First-principles data

HSE06 on r2SCAN geometries gives an O atom (bonded to 1 In, 1 Ga and 2 Zn; 2.89 Å from the defect) at interstitial H (charge -1; as a hydroxyl; nearest metals Zn at 2.7 Å, In at 2.7 Å, Ga at 3.0 Å, Ga at 3.1 Å and In at 3.2 Å) in amorphous InGaZnO4 of low density (5.24 g/cm³) (remark: such values missed their lab check; a learned potential made the glass; metals trap two of the electrons, and in HSE06 such forms are almost never as stable as charge +1; includes a lasting rearrangement of the glass) a ¹⁷O quadrupole coupling constant (C_Q) of -3.04 MHz.